First-principles data

compound  system  functional  remark  mean nearest-neighbor distance of As [Å]  shortest nearest-neighbor distance of As [Å]  longest nearest-neighbor distance of As [Å]  displacement of As from the lattice site [Å]  mean nearest-neighbor distance of the replaced atom in the undoped host [Å]  mean linear lattice strain if the cell were freed [%]
P63mc 4H-SiC with 6.25% As occupancy of the Si sublattice (3.0×10²¹ cm⁻³)  periodic array of neutral dopants, site beside 4 C (quasi-cubic), at the undoped r2SCAN lattice, site symmetry 3m  r²SCAN  not checked against measurements; another form is close in energy, and other methods may prefer it  1.936  1.932  1.937  0.01  1.885  0.323